{"formula": "ZrRuN2 (11-20) surface", "sg": "R-3m", "case": "6.6-Å-thick slab", "xc": "CHGNet 0.3.0 (machine-learned potential)", "surface energy [J m⁻²]": 0.36}